1. HgUO4 (No. 65): r²SCAN+rVV10 ρ_calc 9.21 g/cm^3, cohesive energy Ec 5.34 eV per atom
2. SrB2H6 (No. 160): r²SCAN+rVV10 ρ_calc 2.09 g/cm^3, energy above the lowest-energy combination of other phases 26 meV/atom, cohesive energy Ec 3.59 eV per atom
3. ordered Sr0.75Ca0.25Tl3 (No. 229): PBEsol fully quasi-harmonic average linear thermal expansivity at 300 K using the PBEsol functional 39.8 ×10⁻⁶ K⁻¹, fraction of the positive thermal expansion canceled by negative-Grüneisen modes at 300 K (PBEsol) 0.0 %, adiabatic compression heating coefficient at 300 K calculated with PBEsol 18.3 K/GPa
4. SrBi2S4 (No. 166): r2SCAN optical dielectric constant 7.93, frequency of the lowest-lying optical mode 27 1/cm, top of the phonon spectrum at Γ with the LO–TO correction applied 288 1/cm
5. TiMoP4 (No. 8): r2SCAN heat of formation -0.68 eV per atom
6. RbPbF3 (No. 161): r2SCAN hydrostatic piezoelectric strain constant 6.3 pC/N, minimum principal converse piezoelectric coefficient d with the field along the polar axis -8.9 pC/N, maximum shear piezoelectric coefficient 122.7 pC/N, largest squared coupling factor of the thickness-shear mode 40.0 %
7. Li4SeBr2 (No. 160): r²SCAN+D4 ρ_calc 2.93 g/cm^3, energy above the lowest-energy combination of other phases 42 meV/atom
8. K2Ga6Ge (No. 175), wavelength: 633, thickness: 10: PBE C*ab 3, total solar absorptance of a smooth, flat surface 29 %, visible light transmittance of a film 10 nm thick 59 %, hyperbolic bandwidth 2.38 eV, polarised reflectance contrast ΔR at 633 nm 74 points
9. Tl4HfSe4 (No. 12): r²SCAN+rVV10 net magnetic moment μ 0.00 μB/atom
10. NaAlWO5 (No. 9): PBEsol mean atomic volume 12.5 Å³/atom
11. NaSnSbS3 (No. 156): PBE ρ_calc 4.11 g/cm^3, energy above the lowest-energy combination of other phases 43 meV/atom, cohesive energy Ec 3.26 eV per atom
12. Zn3FeO4 (No. 121): r2SCAN heat of formation -1.50 eV per atom